DFT results

compound  symmetry  case  method  result
spinel CdSc₂S₄  -  temperature: 300, carriers: electrons, doping: 19  r²SCAN  electron DP constant 1.4 eV; high-frequency dielectric constant ε∞ used in the AMSET calculation 6.5; DC dielectric constant specified in the AMSET settings 14.8; effective polar-optical-phonon (POP) energy 41 meV; longitudinal elastic constant cl (input to AMSET) 113 GPa
SrCuN  I4/mmm  -  r²SCAN  calculated density 4.99 g cm⁻³; decomposition energy ΔEd (compound minus competing phases) 10 meV atom⁻¹; energy of cohesion 4.03 eV/atom; density of states at the Fermi energy 0.07 per eV per atom
ordered Cs₀.₅Li₀.₅Pb  I-42d  -  r²SCAN  computed VBM–CBM gap 0.00 eV
CsBaTa₂S₆  P-6  -  r²SCAN  calculated density 5.28 g cm⁻³; decomposition energy ΔEd (compound minus competing phases) 18 meV atom⁻¹; energy of cohesion 5.21 eV/atom